crystal & space group & functional & DOS within ~0.4 eV of E$_{F}$ [states/eV per atom] \\
\hline
In$_{6}$S$_{2}$Se$_{2}$Te$_{5}$ & C2/m & DFT-LDA & 0.271 \\